Simulation summary

Crystal	Symmetry	Method	Result
Ba4As2Se	Fd-3m	r2SCAN+rVV10	field gradient Vzz (Ba) -7.28 ×10²¹ V/m²; field gradient's asymmetry (Ba) 0.00; quadrupole coupling size (Ba) 41.5 MHz; highest NQR line (Ba) 20.8 MHz; field gradient Vzz (As) -5.01 ×10²¹ V/m²; field gradient's asymmetry (As) 0.00
Sc2NiSn6	Cmmm	DFT (r2SCAN)	interband ε2 (3 eV) 20; interband ε2 (5 eV) 8.9